Calculated properties

Formula; System; Method; Remark; Negative of the energy of occupied level 21 relative to vacuum, counted from the highest, degenerate levels grouped [eV]; Negative of the energy of occupied level 22 relative to vacuum, counted from the highest, degenerate levels grouped [eV]
gaseous CF2BrCF2Br; name: 1,2-dibromotetrafluoroethane; G0W0@ωB97X-D3(BJ)//ωB97X-D3(BJ); not checked against measurements; 38.8; 40.7